formula & space group & method & result \\
\hline
Pr₂CeRb₃Se₆ & C2/m & r²SCAN+rVV10 & net moment without the 4f moments of Pr 1 μB per formula unit; magnetisation without the 4f moments of Pr 0.030 T \\
Ag₂GdPrO₄ & P3̄m1 & DFT-r2SCAN & net moment without the 4f moments of Pr 0.00 μB per formula unit \\
PrCe₂Tl₃S₆ & C2/m & r²SCAN+rVV10 & net moment without the 4f moments of Pr 2 μB per formula unit; magnetisation without the 4f moments of Pr 0.069 T \\
PrCeLi₂O₂Se₂ & P4mm & DFT-r2SCAN & net moment without the 4f moments of Pr 0.00 μB per formula unit \\
Cu₂GdPrO₂S₂ & P4mm & DFT-r2SCAN & net moment without the 4f moments of Pr 0.00 μB per formula unit \\
Al₄GdPr₃O₁₂ & R32 & DFT-r2SCAN & net moment without the 4f moments of Pr 7 μB per formula unit; magnetisation without the 4f moments of Pr 0.38 T \\